compound, system, method, remark, "binding energy of occupied level 16 counted down from the HOMO, degenerate levels counted once [eV]", "binding energy of occupied level 17 counted down from the HOMO, degenerate levels counted once [eV]", "binding energy of occupied level 18 counted down from the HOMO, degenerate levels counted once [eV]", "binding energy of occupied level 19 counted down from the HOMO, degenerate levels counted once [eV]", "binding energy of occupied level 20 counted down from the HOMO, degenerate levels counted once [eV]", "binding energy of occupied level 21 counted down from the HOMO, degenerate levels counted once [eV]"
gaseous AsCl2(OtBu), name: (tert-butoxy)dichloroarsine, G0W0@ωB97X-D3(BJ)//ωB97X-D3(BJ), not checked against measurements, 20.4, 22.7, 24.9, 25.2, 25.9, 31.4